Formula, Case, Method, Remark, ¹⁷O QCC (C_Q) [MHz]
amorphous Ga-Zn oxide (Ga:Zn = 5:1), "O atom (bonded to 2 Ga and 1 Zn; 3.00 Å from the defect) at an O vacancy holding one H (charge +1; as H on metal; the missing O was bonded to 3 Ga; nearest metals Ga at 1.8 Å, Ga at 2.1 Å, Ga at 2.9 Å, Ga at 3.1 Å and Ga at 3.7 Å)", LAK on r2SCAN geometries, such values missed their lab check; a learned potential made the glass; includes a lasting rearrangement of the glass, 5.36